Computed values

unpassivated clean InSb(110) surface, reaction Zn(C2H5)2(g) → ZnC2H5* + C2H5* (dissociative adsorption; ZnC2H5 goes to the Sb atom and C2H5 to the In atom) at two bonded surface atoms (bare In and bare Sb), cell cross-section 1.80 nm² parallel to the surface by r2SCAN+rVV10 -> QTAIM (Bader) charge of the reacting Sb atom at the transition state -0.62 e, QTAIM (Bader) charge of the reacting In atom at the transition state 0.60 e, QTAIM (Bader) charge of the reacting Zn atom at the transition state 0.69 e, QTAIM (Bader) charge of the reacting C atom at the transition state -0.37 e